Calculated properties

WRh3Al2, (101) film, about 11 Å thick ({301} on the underlying tetragonal axes), with Ti for the outermost Al
functional: HSE06
calculated band gap: 0.00 eV

monoclinic PtSTe (Pm), Sb on the Te site (SbTe) (site 1 of 4), 1/8 substitution
functional: rVV10
substitution energy: -0.10 eV

tetragonal CrRaS2 (P4/nmm), As on the S site (AsS) (6-fold site), 1/16 substitution
functional: r2SCAN
density of states within about 0.4 eV of the Fermi level: 0.212 states/eV per atom
spin polarisation near the Fermi level: 99.00 %
net spin moment of the cell: 31 μB
largest spin moment on one atom: 3.637 μB

delta-AuSn (P63/mmc), W substituting for Au, 1 in 16
functional: HSE12s
density of states within about 0.4 eV of the Fermi level: 0.377 states/eV per atom

orthorhombic Ti2NiO5(001) surface (Cmcm), 4.9-Å-thick slab
functional: LDA+U
magnetic moment: 0.25 μB/atom

InSb3SeTe5 (R3m), neutral Se-on-Te antisite (site 4 of 5), 40-atom cell, from the pure elements
functional: PBEsol+D3(BJ)
remark: doubtful: it includes the strain energy of another functional's geometry
formation energy: -0.04 eV

ZnSiO3 (R3m)
functional: DSH
calculated widest gap near the Fermi level: 5.198 eV
calculated gap between filled and empty levels: 5.198 eV

orthorhombic GaCa2Si(110) surface (Amm2), 8.9-Å-thick slab
functional: r2SCAN
mean distance to the nearest neighbour: 2.768 Å
distance between the film's outermost nuclei: 7.523 Å
shortest distance between two atoms: 2.417 Å

monoclinic Nb3TaAs2P2 (C2), S on the As site (SAs) (site 2 of 2), 1/8 substitution
functional: vdW-DF3-opt2
remark: doubtful: it includes the strain energy of another functional's geometry
substitution energy: -1.09 eV

tetragonal Cr5Mo4(110) surface (I4/mmm), 12.6-Å-thick slab
functional: LDA
density of states within about 0.2 eV of the Fermi level: 0.919 states/eV per atom

orthorhombic AlRhIrTi (Imm2)
functional: PBEsol
elastic Debye temperature: 446.4 K

rhombohedral FeV3Ti2 (R-3m)
functional: MACE-MPA-0 (machine-learned potential)
remark: doubtful: it relaxed to a cell whose proportions differ from the given one's by over 8%
formation energy: -0.11 eV/atom

rhombohedral Ag2AuSr(11-20) surface (R3m), 9.3-Å-thick slab
functional: HSE12s
density of states within about 0.2 eV of the Fermi level: 0.333 states/eV per atom

monoclinic H6AlO4I (C2/c), Se on the I site (SeI), 1/4 substitution
functional: SOGGA
remark: doubtful: it includes the strain energy of another functional's geometry
substitution energy: 2.58 eV

orthorhombic Ni2LaSbN(100) surface (Cmcm), 7.5-Å-thick slab
functional: r2SCAN+rVV10
density of states within about 0.2 eV of the Fermi level: 0.632 states/eV per atom

BaTeI (Immm), (010) surface, 6.5 Å film
functional: r2SCAN
surface energy: 0.12 J/m2